DD-PBE0 on HSE06 geometries run on Ga1 In1 O4 Zn1 (space group P2/m, No. 10), Au incorporated on the Ga sublattice (AuGa), Ga and Zn ordered in rows, charge +1, spin 1/2, about Cs symmetry, nucleus: Zn with 4 O at 1.95 to 2.00 Å, 2.0 Å from the atom with the most spin, mean of 2 alike finished: net spin on the atom (in its Voronoi cell) = 0.010 electrons
HSE06 run on Si, substitutional In (InSi), charge 0, spin 1/2, about Cs symmetry, nucleus: Si with 4 Si at 2.35 to 2.36 Å, 3.71 Å from the atom with the most spin, mean of 2 alike (remark: the cell is far too small for this state) finished: net spin on the atom (in its Voronoi cell) = 0.028 electrons, net s spin on the atom (in its PAW sphere) = 0.001 electrons, net p spin on the atom (in its PAW sphere) = 0.013 electrons, net d spin on the atom (in its PAW sphere) = 0.001 electrons
r2SCAN on HSE06 geometries run on 4H-SiC, defect pair of a C monovacancy and a Si monovacancy (VC–VSi), 4H polytype, charge +1, spin 3/2, on the hexagonal site of C and the hexagonal site of Si, about C3v symmetry, nucleus: Si with 4 C at 1.88 to 1.89 Å, 4.61 Å from the atom with the most spin, mean of 3 alike (remark: a state with opposed spins is lower; not HSE06's ground state) finished: net spin on the atom (in its Voronoi cell) = 0.007 electrons
DD-PBE0 on HSE06 geometries run on beta-Si₃N₄, As incorporated on the N sublattice (AsN), charge -3, spin 1/2, on the N site with 3 Si at a mean 1.74 Å, about C1 symmetry, nucleus: Si with 3 N at 1.78 to 1.84 Å and 1 As at 2.33 Å, 2.33 Å from the atom with the most spin (remark: this charge is never the stable one) finished: net spin on the atom (in its Voronoi cell) = 0.167 electrons
r2SCAN on HSE06 geometries run on N2 O1 Si2 (space group Cmc2₁, No. 36), defect pair of B incorporated on the Si sublattice and a N monovacancy (BSi–VN), charge -1, spin 1/2, about C1 symmetry, nucleus: Si with 1 O at 1.62 Å and 3 N at 1.73 to 1.74 Å, 2.91 Å from the atom with the most spin (remark: this charge is never the stable one) finished: net spin on the atom (in its Voronoi cell) = 0.009 electrons
DD-PBE0 on HSE06 geometries run on α-quartz SiO₂, defect pair of a Si monovacancy and Li at an interstitial site (V_Si–Liᵢ), charge -2, spin 1/2, about C1 symmetry, nucleus: Si with 4 O at 1.61 to 1.62 Å, 4.21 Å from the atom with the most spin (remark: HSE06, which gave the structure, may spread the hole too far) finished: net spin on the atom (in its Voronoi cell) = 0.001 electrons
PBEsol on HSE06 geometries run on m-HfO₂, Ru at an interstitial site (Ruᵢ), charge +3, spin 1/2, about Ci symmetry, nucleus: Hf with 7 O at 2.03 to 2.22 Å, 3.0 Å from the atom with the most spin, mean of 2 alike finished: net spin on the atom (in its Voronoi cell) = 0.001 electrons
PBEsol on HSE06 geometries run on zincblende SiGe, defect pair of a Ge monovacancy and a Si monovacancy (VGe–VSi), an ordered alloy, charge -1, spin 1/2, about C1 symmetry, nucleus: Si with 4 Ge at 2.39 to 2.42 Å, 2.39 Å from the atom with the most spin (remark: the ground state is unsure; sensitive to the k-mesh) finished: net spin on the atom (in its Voronoi cell) = 0.028 electrons